Computed values

[optB88-vdW] TiTa2Ru in Immm: heat of formation = -0.34 eV atom⁻¹
[SevenNet-l3i5 (machine-learned potential)] Cs2WO2S2 in C2/c: bulk modulus = 8 GPa
[r2SCAN+rVV10] YZnPS in R-3m: computed E_g (direct) = 1.458 eV
[HSE06 hybrid DFT] Rh3Pd3Zn3InGa2 in Cmm2: DOS within ~0.4 eV of E_F = 0.257 states/eV per atom
[DFT (PBEsol)] MgPd5 in Cmmm, under biaxial strain of -1.2% in the (001) plane: computed electronic band gap = 0.00 eV
[DFT (PBEsol)] In2GaAs3 in P3m1, on the lattice of In2GaP3: min. optical phonon freq. at Γ (imag. as negative) = 21.34 cm-1
[r2SCAN meta-GGA] ordered Ge0.1Sn0.9 in R3m, +3% biaxial strain parallel to (0001), zero out-of-plane strain: DOS within ~0.2 eV of E_F = 0.070 states/eV per atom, strain energy = 19.50 meV atom⁻¹, ⟨σ_∥⟩ (tension positive) = 2.837 GPa
[DFT (PBEsol)] tantalum arsenide in I4_1md: bulk modulus = 192 GPa
[r2SCAN meta-GGA] La2AgGa3 in P3m1, at 1.5 GPa: lattice constant a = 4.570 Å, length of lattice vector c = 7.796 Å, ρ = 7.006 g/cm^3, average distance from each atom to its closest neighbor = 2.839 Å, average Ga-site bond length (first coordination sphere) = 3.028 Å
[r2SCAN meta-GGA] Ru3WO8 in Immm: heat of formation = -1.47 eV atom⁻¹
[DFT (PBEsol)] AlB4N5 in I-4m2, under biaxial strain of -2.25% in the (001) plane: average volume per atom = 6.5 Å³ per atom
[DFT (PBEsol)] La3AsO6 in R-3: effective mass of electrons = 1.59 mₑ
[DFT (PBEsol)] gallium vanadate in I4_1/a: Hill-averaged shear modulus G_H = 26.36 GPa, aggregate Young's modulus Y (VRH) = 66.18 GPa, elastic constant C11 = 168.7 GPa, elastic constant C12 = 100.6 GPa, elastic constant C13 = 31.30 GPa
[r2SCAN meta-GGA] CaGeN in P4/nmm: computed electronic band gap = 0.00 eV
[DFT (PBEsol)] ordered Sn0.2Ge0.8 in Imma, +2.4% biaxial strain parallel to (100), zero out-of-plane strain: min. optical phonon freq. at Γ (imag. as negative) = 46.69 cm-1
[DFT (PBEsol)] GaAlNP in Cc: heat of formation = -0.64 eV atom⁻¹